{"compound": "CdPd2F6", "space_group": "P21/c", "method": "DFT (r2SCAN)", "mass density [g/cm3]": 5.61, "decomposition energy (negative if stable) [meV/atom]": 20, "energy of cohesion [eV/atom]": 3.37}
{"compound": "tungsten oxytetrachloride", "space_group": "I4", "method": "hybrid DFT (HSE06)", "calculated smallest direct gap [eV]": 2.99}
{"compound": "Ti2RhIrBi2", "space_group": "P-4m2", "method": "r²SCAN+D4", "net magnetic moment μ [Bohr magnetons per atom]": 0.00}
{"compound": "ThFeP2", "space_group": "Cccm", "method": "DFT (r2SCAN)", "V/N [Å3/atom]": 18.5}
{"compound": "ScInF6", "space_group": "R-3", "method": "DFT (PBE)", "E_form [eV/atom]": -3.23}
{"compound": "RbLuMg2Se4", "space_group": "R-3m", "method": "r²SCAN+rVV10", "E_form [eV/atom]": -1.68}
{"compound": "BeCrF5", "space_group": "C2", "method": "r²SCAN+U", "net magnetic moment μ [Bohr magnetons per atom]": 0.00}
{"compound": "HgCdSe2", "space_group": "I-42d", "method": "hybrid DFT (HSE06)", "calculated smallest direct gap [eV]": 0.67}